Calculated properties

InSbO4 (indium antimonate) [F-43m] / PBEsol (remark: without LO-TO splitting) / highest zone-center phonon: 929 cm⁻¹
ordered Cs0.5K0.5NbO3 [R3m] / r²SCAN+D3(BJ)-ATM (remark: doubtful: the cell and its end members may not have kept one structure) / energy of mixing from KNbO3 and CsNbO3 in the R3m structure: 27.04 meV/atom
VMoN [P4/nmm], on the lattice of TaMoN / WC / density of states within about 0.2 eV of the Fermi level: 0.853 states/eV per atom
La3In2Ga [P-3m1] / MACE-MPA-0 (machine-learned potential) (remark: without LO-TO splitting) / highest zone-center phonon: 126 cm⁻¹
ordered Mg0.5Zn0.5S0.5Se0.5 [Pmm2], pressure: 0.5 GPa / HSE06 / calculated band gap: 3.21 eV
GaAl2As3 [P3m1], +1.6% biaxial strain in the (11-20) plane / LDA / energy relative to the unstrained cell: 5.384 meV/atom / mean in-plane stress, positive in tension: 2.427 GPa
W2OF8 [C2/m] / rVV10 / density of states within about 0.4 eV of the Fermi level: 0.490 states/eV per atom
Mg2CdBN3 [P63/mmc] / optB86b-vdW / formation energy: -0.64 eV per atom